GeFI3 → GeFI2 + I (gas phase) by B2GP-PLYP-D3(BJ)//ωB97X-D3(BJ) (remark: not checked against measurements) → bond dissociation energy at 0 K 2.44 eV
gas-phase dissociation MoO2(NEt2) → MoO(NEt2) + O by ωB97M-V//ωB97X-D3(BJ) (remark: not checked against measurements) → bond dissociation energy at 0 K 6.49 eV
gas-phase dissociation GaH(NEtMe) → GaH + NEtMe by B2GP-PLYP-D3(BJ)//ωB97X-D3(BJ) (remark: not checked against measurements) → bond dissociation energy at 0 K 1.71 eV
the gas-phase dissociation Al(acac)3 → Al(acac)2 + acac, acac: acetylacetonato by r2SCAN-D4//ωB97X-D3(BJ) (remark: not checked against measurements) → bond dissociation energy at 0 K 4.27 eV
the gas-phase dissociation ZrMeCl → ZrMe + Cl by PBE0-D3(BJ)//ωB97X-D3(BJ) (remark: not checked against measurements; a ground state's spin is unsure) → bond dissociation energy at 0 K 5.30 eV
RuH(CO)3 → Ru(CO)3 + H (gas phase) by PBE0-D3(BJ)//ωB97X-D3(BJ) (remark: not checked against measurements) → bond dissociation energy at 0 K 2.58 eV
RuO2F2 → RuO2F + F (gas phase) by r2SCAN-D4//ωB97X-D3(BJ) (remark: not checked against measurements) → bond dissociation energy at 0 K 3.36 eV
CHF2CH2 → CHF2CH + H (gas phase), parent molecule: 2,2-difluoroethyl radical by B2GP-PLYP-D3(BJ)//ωB97X-D3(BJ) (remark: not checked against measurements) → bond dissociation energy at 0 K 4.68 eV
BBr3 → BBr2 + Br (gas phase) by ωB97M-V//ωB97X-D3(BJ) (remark: not checked against measurements) → bond dissociation energy at 0 K 4.25 eV
gas-phase RhS homolysis to Rh and S by B2GP-PLYP-D3(BJ)//ωB97X-D3(BJ) (remark: not checked against measurements; a ground state's spin is unsure; an atom's spin-orbit lowering may be too small) → bond dissociation energy at 0 K 3.72 eV
gas-phase dissociation Hf(OtBu)3 → Hf(OtBu)2 + OtBu by r2SCAN-D4//ωB97X-D3(BJ) (remark: not checked against measurements) → bond dissociation energy at 0 K 5.29 eV
the gas-phase dissociation Pt(allyl)2 → Pt(allyl) + allyl by PBE0-D3(BJ)//ωB97X-D3(BJ) (remark: not checked against measurements) → bond dissociation energy at 0 K 4.01 eV
Nb(SH)2 → Nb(SH) + SH (gas phase) by r2SCAN-D4//ωB97X-D3(BJ) (remark: not checked against measurements) → bond dissociation energy at 0 K 3.64 eV
gas-phase dissociation Hf(MeCp)2Me → Hf(MeCp)2 + CH3 by ωB97M-V//ωB97X-D3(BJ) (remark: not checked against measurements; a ground state's spin is unsure) → bond dissociation energy at 0 K 3.37 eV
the gas-phase dissociation AlFBr → AlF + Br by ωB97M-V//ωB97X-D3(BJ) (remark: not checked against measurements) → bond dissociation energy at 0 K 1.98 eV
BH2(SiH3) → BH(SiH3) + H (gas phase) by ωB97M-V//ωB97X-D3(BJ) (remark: not checked against measurements) → bond dissociation energy at 0 K 4.33 eV
the gas-phase dissociation SiH3 → SiH2 + H by PBE0-D3(BJ)//ωB97X-D3(BJ) (remark: not checked against measurements) → bond dissociation energy at 0 K 3.03 eV
CF3CHF → CF3CH + F (gas phase), parent molecule: 1,2,2,2-tetrafluoroethyl radical by r2SCAN-D4//ωB97X-D3(BJ) (remark: not checked against measurements) → bond dissociation energy at 0 K 5.11 eV
BO(OH) → BO + OH (gas phase) by r2SCAN-D4//ωB97X-D3(BJ) (remark: not checked against measurements) → bond dissociation energy at 0 K 5.92 eV
GaCl2(OSiH3) → GaCl(OSiH3) + Cl (gas phase) by ωB97M-V//ωB97X-D3(BJ) (remark: not checked against measurements) → bond dissociation energy at 0 K 4.17 eV
gas-phase dissociation SiF(OEt) → SiF + OEt by B2GP-PLYP-D3(BJ)//ωB97X-D3(BJ) (remark: not checked against measurements; a structure keeps a stray imaginary mode) → bond dissociation energy at 0 K 4.96 eV
the gas-phase dissociation Mo(CO)4(N2) → Mo(CO)3(N2) + CO by ωB97M-V//ωB97X-D3(BJ) (remark: not checked against measurements) → bond dissociation energy at 0 K 1.48 eV
gas-phase dissociation Rh(EtCp)(C2H4) → Rh(C2H4) + EtCp by PBE0-D3(BJ)//ωB97X-D3(BJ) (remark: not checked against measurements) → bond dissociation energy at 0 K 3.16 eV
CF3CHFCF3 → CF3CHCF3 + F (gas phase), parent molecule: 1,1,1,2,3,3,3-heptafluoropropane by PBE0-D3(BJ)//ωB97X-D3(BJ) (remark: not checked against measurements) → bond dissociation energy at 0 K 4.49 eV
SbH2Br → SbH2 + Br (gas phase) by r2SCAN-D4//ωB97X-D3(BJ) (remark: not checked against measurements) → bond dissociation energy at 0 K 2.71 eV
gas-phase dissociation SnCl3(NHtBu) → SnCl3 + NHtBu by r2SCAN-D4//ωB97X-D3(BJ) (remark: not checked against measurements) → bond dissociation energy at 0 K 2.59 eV
SnH2I → SnH2 + I (gas phase) by B2GP-PLYP-D3(BJ)//ωB97X-D3(BJ) (remark: not checked against measurements) → bond dissociation energy at 0 K 1.75 eV
gas-phase dissociation Nb(O)Me3 → NbMe3 + O by CCSD(T)//ωB97X-D3(BJ) (remark: not checked against measurements; some of this molecule's thresholds have a large triples correction) → bond dissociation energy at 0 K 8.24 eV
gas-phase dissociation Mo(C2Me2)(CO)4 → Mo(C2Me2)(CO)3 + CO, C2Me2: 2-butyne by B2GP-PLYP-D3(BJ)//ωB97X-D3(BJ) (remark: not checked against measurements) → bond dissociation energy at 0 K 1.77 eV
gas-phase dissociation ZrCl3(OtBu) → ZrCl3 + OtBu by ωB97M-V//ωB97X-D3(BJ) (remark: not checked against measurements) → bond dissociation energy at 0 K 5.13 eV
MgBr(NH2) → MgBr + NH2 (gas phase) by r2SCAN-D4//ωB97X-D3(BJ) (remark: not checked against measurements) → bond dissociation energy at 0 K 3.29 eV
gas-phase dissociation ZnMe(O2CH) → ZnMe + O2CH by PBE0-D3(BJ)//ωB97X-D3(BJ) (remark: not checked against measurements) → bond dissociation energy at 0 K 4.42 eV